Computed values

According to MACE-MPA-0 (machine-learned potential), a Na substitutional on Ca (Na_{Ca}) in Ca2 S4 Si1 (Fddd) (1/8 substitution) has a substitution energy E_sub of 2.09 eV.

At the rVV10 level, Ta substituting for Ti in HfTiSe4 (P2/m) (1 in 4) shows a substitution energy E_sub of 1.10 eV.

According to r²SCAN+rVV10, an Al substitutional on Zn (Al_{Zn}) in Bi2 Mn1 O6 Zn1 (R3) (1/4 substitution) has a substitution energy E_sub of -3.60 eV.

At the SCAN+rVV10 level, a Bi substitutional on Ti (Bi_{Ti}) in Pd1 Si1 Ti1 (Pnma) (1/8 substitution) shows a substitution energy E_sub of 4.51 eV.

According to DFT (PBEsol), a Sr substitutional on Ba (Sr_{Ba}) (12-fold site) in As1 Ba4 (R3̄m) (1/28 substitution) has a substitution energy E_sub of -0.05 eV.

At the r2SCAN meta-GGA level, a Mg substitutional on In (Mg_{In}) (next to 9 In) in Co1 In8 (P31m) (1/24 substitution) shows a substitution energy E_sub of 0.07 eV.

At the MS-PBEl level, a Si substitutional on Al (Si_{Al}) (next to 12 Al) in Al7 Ni1 (Fm3̄m) (1/28 substitution) (remark: doubtful: it includes the strain energy of another functional's geometry) shows a substitution energy E_sub of 0.39 eV.

According to r²SCAN+SOC, a P substitutional on C (P_{C}) (next to 3 Ta and 3 V) in C5 Ta3 V2 (C2/m) (1/15 substitution) (remark: doubtful: it includes the strain energy of another functional's geometry) has a substitution energy E_sub of 1.11 eV.

At the r²SCAN+D3(BJ)-ATM level, Ba substituting for Cs in CsKCl2F2 (I4mm) (1 in 5) shows a substitution energy E_sub of -4.00 eV.

At the r2SCAN meta-GGA level, a Ti substitutional on Hf (Ti_{Hf}) (site 1 of 2) in Hf2 In1 Te4 (P2/m) (1/8 substitution) shows a substitution energy E_sub of 0.36 eV.

At the PET-OMAD-S (machine-learned potential) level, a Sb substitutional on As (Sb_{As}) in As2 Ge2 Te5 (P3̄m1) (1/8 substitution) (remark: doubtful: it includes the strain energy of another functional's geometry) shows a substitution energy E_sub of -0.17 eV.

At the optB88-vdW level, a substitutional La dopant (La_{W}) in body-centered cubic W (1/32 substitution) (remark: doubtful: it includes the strain energy of another functional's geometry) shows a substitution energy E_sub of 3.99 eV.

At the r2SCAN meta-GGA level, a Br substitutional on Cl (Br_{Cl}) in Cl2 F1 H1 Sr2 (P4̄m2) (1/16 substitution) shows a substitution energy E_sub of 0.54 eV.

According to BEEF-vdW, an Y substitutional on Ca (Y_{Ca}) in Ca1 Ga3 Pd2 (P6/mmm) (1/6 substitution) (remark: doubtful: it includes the strain energy of another functional's geometry) has a substitution energy E_sub of -0.50 eV.

At the vdW-DF3-opt1 level, a F substitutional on B (F_{B}) in AlB2-type HfB₂ (P6/mmm) (1/16 substitution) (remark: doubtful: it includes the strain energy of another functional's geometry) shows a substitution energy E_sub of 3.11 eV.

According to PET-OMat-S (machine-learned potential), a Pb substitutional on In (Pb_{In}) (site 1 of 4) in As1 Ga4 In4 P7 (Cm) (1/12 substitution) has a substitution energy E_sub of 1.28 eV.